clinosafflorite (cobalt diarsenide), self-trapped hole (STH)
functional: r2SCAN
remark: no self-trapped carrier was found
polaron stabilization energy: 0.00 eV

Bi2PdZrO6 (C2), Mn on Zr's site
functional: r2SCAN with HSE06 band edges
remark: further charges may be stable; Its formation energy is below zero at every Fermi level, so either the crystal takes up this defect in bulk, or a competing phase that would limit it isn't listed
luminescence band width at 300 K for capture of a hole by the defect with charge -1: 0.47 eV

Ba2SrRuO6 (I4/m, No. 87), (101) face, top layer half a plane of O, then Ba, O and O
functional: r2SCAN
work function: 3.88 eV

fluorite-type calcium fluoride, migration of the copper interstitial, +1 charge state
functional: CCSD(T) embedded in RPA+
remark: r2SCAN's value in the smaller cell, where this and the later corrections are taken, differs from the larger cell's by 0.27 eV; this method missed its lab check
3D migration barrier: 1.63 eV